First-principles data

- Pb3ZrTi2O9 [Pmm2, no. 25], substitutional Sc impurity at the Ti site (Sc(Ti)): a hydrogen-like model (on r2SCAN's band mass) (remark: a hydrogen-like estimate) EA − EV 0.00 eV, depth ΔE of the deepest defect level from the closer of Ec and Ev 0.00 eV